compound, symmetry, system, experiment, functional, result
hexagonal Ir-Al compound IrAl3, P63/mmc, compare: elements, -, PBEsol, V0 (PBEsol) 15.25 Å³/atom; E_form at the PBEsol level -0.647 eV/atom
monoclinic uranium tungsten carbide (U2W2C3), C2/m, -, -, r2SCAN, mean atomic volume 14.4 Å³/atom
thallium indium sulfide-II, R-3m, -, TlInS2 (C2/c): band gap = 2.2 eV (indirect), HSE06, theoretical VBM–CBM gap 1.23 eV
orthorhombic La-Pt-Sn compound La2Pt2Sn, Cmcm, -, -, r2SCAN, theoretical VBM–CBM gap 0.00 eV
rhombohedral Sc-Ti-Co-Al compound Sc2Ti3Co9Al5, R3m, -, -, PBE, ρ 5.96 g/cc; signed distance to the hull of all other phases (positive above) 35 meV per atom; cohesion energy 5.09 eV/atom; density of states at the Fermi level 0.15 per eV per atom
trigonal silver titanium sulfide (AgTi3S6), P-31c, -, -, r2SCAN, magnetic moment per atom 0.00 Bohr magnetons per atom
tetragonal niobium chromium cobalt antimonide (NbCrCo2Sb2), I-42d, -, -, PBE, formation energy per atom -0.17 eV/atom
triclinic F3Fe2O3V, P1, -, -, r²SCAN+U, magnetic moment per atom 0.00 Bohr magnetons per atom